Computed values

Sr₃RuO₅ [P4/mmm], (001)-oriented surface by r²SCAN -> surface energy 0.75 J/m2
Li₂TiO₂ [R3m] by r²SCAN -> density 3.64 g/cm³, energy above competing phases 214 meV/atom, cohesive energy 4.84 eV/atom
Be₂B₂O₅ [Cmc2₁] by r²SCAN -> volume 7.1 Å³/atom
TlAu₃S₂ [P3̄m1] by GGA-PBEsol -> energy of formation -0.09 eV/atom
CuAuWTe4 [P-42c] by HSE -> calculated least direct gap 1.14 eV
ZnI₃ [C2], (010)-oriented surface by r²SCAN -> surface energy 0.14 J/m2
MnIr₂Al₃ [P3̄m1] by r²SCAN -> energy of formation -0.79 eV/atom
BaLa₄Si₃O₁₃ [P6₃], (0001)-oriented surface by r²SCAN (remark: may be polar) -> surface energy 1.63 J/m2
HfZr₂N₄ [C2/m], (001)-oriented surface by r²SCAN (remark: may be polar) -> surface energy 1.77 J/m2
Li₃MgGeP₃ [Cc], (010)-oriented surface by r²SCAN -> ionization energy 4.09 eV
La₂Si₂As₂P₃H [P2₁], (101̄)-oriented surface by r²SCAN -> surface energy 0.65 J/m2
Al₂SiTe [I4̄2d] by HSE06+D3, of the electrons alone, at long wavelengths -> birefringence 0.021, refractive index 3.062
Na₆CuIn₇Se₁₄ [R3] by r²SCAN -> density 5.24 g/cm³, energy above competing phases 36 meV/atom, cohesive energy 3.14 eV/atom
Ni3GeTe2 [P63/mmc] by r2SCAN+rVV10 -> energy of formation -0.26 eV/atom
Pd₉Zn₁₀ [Immm] by r²SCAN -> net moment 0.00 μB/atom
ordered K₀.₅Na₀.₅InO₂ [R3̄m] by r²SCAN -> shear modulus 59 GPa, Young's modulus 148 GPa
Ti₅Be₂B₈ [Amm2], element: Ti by r2SCAN, harmonic -> root-mean-square displacement of Ti along one axis at 298 K by r2SCAN 0.048 Å
Al₄Rh₂O₉ [P3̄c1], temperature: 300, mass of: Rh, mass: 69.7 by Boltzmann equation in r2SCAN, with Rh's mass set to 69.7 -> share of the lattice thermal conductivity that is tunnelling between modes at 300 K by the Boltzmann equation in r2SCAN, with one element's mass changed 2.18 %, share of the heat-carrying phonons' scattering that is by four-phonon collisions at 300 K by the Boltzmann equation in r2SCAN, with one element's mass changed 1.8 %, free path beyond which half of the heat is carried at 300 K by the Boltzmann equation in r2SCAN, with one element's mass changed 99.0 nm, lattice thermal conductivity along a at 300 K by the Boltzmann equation in r2SCAN, with one element's mass changed 28.30 W/(m K), lattice thermal conductivity along b at 300 K by the Boltzmann equation in r2SCAN, with one element's mass changed 28.30 W/(m K), lattice thermal conductivity along c at 300 K by the Boltzmann equation in r2SCAN, with one element's mass changed 28.09 W/(m K)
NaTl2AgMo9Se11 [P-1] by HSE -> calculated least direct gap 1.52 eV, density 6.99 g/cm³, energy above competing phases 4 meV/atom
Sr₄LaIr [I4/m] by r2SCAN, for the best-conducting or the mean polarisation (remark: above a zero of ε1 at 0.50 eV that is too damped to count) -> energy of the lowest plasmon for the best-conducting or the mean polarisation 9.22 eV
Sr₂AgO₃ [Cmcm] by HSE -> calculated least direct gap 1.97 eV, calculated band gap with spin-orbit coupling 1.93 eV
CBTSe (BaCu₂SnSe₄) [Ama2] by r2SCAN+rVV10 -> energy of formation -0.87 eV/atom
Zr₄AsN₄Br₂ [R3̄m] by r2SCAN+rVV10 -> volume 17.2 Å³/atom
CaCu₂SnO₄ [C2/m] by r²SCAN -> shear modulus 37 GPa, Young's modulus 101 GPa